| Formula | Space group | System | Method | Average electronic part of the relative permittivity | Zero-frequency electronic refractive index (directional average) | Birefringence Δn (n_e − n_o) |
|---|---|---|---|---|---|---|
| Sr3Ti2ZrO9 | #164 | -2.4% biaxial strain parallel to (0001) | r2SCAN+D3(BJ)-ATM | 5.042 | 2.245 | 0.030 |